Simulation summary

formula; case; method; remark; 0 K thermochemical threshold energy [eV]
gas-phase ion-pair formation e⁻ + WPhCl5 → WCl5⁻ + Ph⁺ + e⁻; -; ωB97M-V//ωB97X-D3(BJ); "not checked against measurements; far from the other functionals"; 5.76
the gas-phase dissociative electron attachment e⁻ + SeO(OH) → SeO + OH⁻; -; B2GP-PLYP-D3(BJ)//ωB97X-D3(BJ); not checked against measurements; 0.75
gas-phase dissociative electron attachment e⁻ + SiH(NHtBu) → SiH + NHtBu⁻; -; r²SCAN-D4//ωB97X-D3(BJ); not checked against measurements; 3.51
gas-phase dissociative electron attachment e⁻ + tBuOH → CH3C(CH2)(CH3)OH + H⁻; parent molecule: tert-butanol; B2GP-PLYP-D3(BJ)//ωB97X-D3(BJ); not checked against measurements; 3.75
gas-phase dissociative electron attachment e⁻ + MoCl3(NEtMe) → MoCl2(NEtMe)⁻ + Cl; -; B2GP-PLYP-D3(BJ)//ωB97X-D3(BJ); not checked against measurements; 2.37
electron-induced cleavage of a free Si(NH₂)₂ molecule into neutral Si(NH₂), the NH₂⁺ fragment ion and 2 outgoing electrons; -; PBE0-D3(BJ)//ωB97X-D3(BJ); not checked against measurements; 15.23
gas-phase dissociative electron attachment e⁻ + nBuOH → CH3CH2CH2CH2O⁻ + H; parent molecule: 1-butanol; ωB97M-V//ωB97X-D3(BJ); not checked against measurements; 2.68
ionizing collision of an electron with a free CoCl₂(NH₃) molecule producing CoCl(NH₃) + Cl⁺ + 2e; -; PBE0-D3(BJ)//ωB97X-D3(BJ); not checked against measurements; 16.67